DFT results

LaScAlGaO6 (space group R3) by PBE0 → theoretical band-gap energy 7.21 eV
LaPO4 (space group I41/amd) by HSE06+D3(BJ) → theoretical largest eigenvalue gap in the neighborhood of the Fermi level 7.188 eV, theoretical highest occupied to lowest unoccupied eigenvalue gap 7.188 eV; vs experiment: LaPO4 (P21/c): band gap 8.7 eV